Calculated properties

H-covered In0.5Ga0.5P(001)-2×2, reaction GaCH3(g) + H* → GaH(CH3)* (insertion in a surface bond) at a surface P atom, one H on each dimer, 1.28 nm² cell by r²SCAN+rVV10 (remark: one random arrangement of the alloy) => Ga–P distance for the bond formed in the reaction, in the product 2.42 Å, Ga–H distance for the bond formed in the reaction, in the product 1.54 Å
bare GaP(110), reaction Ga(CH3)3(g) → Ga(CH3)2* + CH3* (dissociative adsorption; Ga(CH3)2 goes to the P atom and CH3 to the Ga atom) at two bonded surface atoms (bare Ga and bare P), simulation cell of area 1.25 nm² by r²SCAN+rVV10 => final length of the Ga-P bond formed in the reaction 2.33 Å, final length of the C-Ga bond formed in the reaction 1.97 Å